Calculated properties

We ran PBEsol on tetragonal GaPO$_4$ (I-4, tetragonal) and found that its formation energy is -2.2 eV per atom. As measured, GaPO4 (trigonal, P3121) has a formation enthalpy of -1413 kJ/mol. When trigonal KGaPH (P3m1, trigonal) is calculated with r2SCAN+rVV10, the formation energy is -0.5 eV per atom.